Calculated properties

- one Hf atom on free-standing monolayer 1H-MoS2 with Nb in place of one Mo: HSE06+rVV10 on r2SCAN+rVV10 geometries (remark: the same calculation in r2SCAN+rVV10 missed its lab check) penetration transition-state energy vs. free atom -2.27 eV, transition-state energy of through-layer migration, adatom on the pristine layer as reference 0.37 eV
- otherwise H-terminated Si(001)-(2×1), reaction GeH3C4H9(g) → GeH2C4H9* + H* (dissociative adsorption) at the two atoms of one dimer (bare Si and bare Si), slab area 2.36 nm² per cell: r2SCAN+rVV10 TS bond length of the new Ge-Si bond 3.09 angstrom, TS bond length of the new H-Si bond 1.61 angstrom, TS bond length of the scissile Ge-H bond 1.78 angstrom
- ferroelectric orthorhombic ZrO$_{2}$, zinc interstitial (Zn$_\text{i}$): DD-RSH-CAM (remark: this charge state isn't settled) nearest-neighbour Zn–O distance, charge state +2 1.91 angstrom, nearest-neighbour Zn–O distance, charge state 0 1.96 angstrom, nearest-neighbour Zn–O distance, charge state -1 2.00 angstrom, nearest-neighbour Zn–O distance, charge state -2 1.98 angstrom
- Al$_{7}$ScN$_{8}$ (No. 8), beryllium atom occupying a scandium lattice site (BeSc), atomically ordered alloy, each species in equilibrium with its pure elemental phase: rev-vdW-DF2 with HSE06 band edges (remark: not checked against measurements) midgap formation energy 1.38 eV, stable charge state q at midgap E$_{F}$ -1 e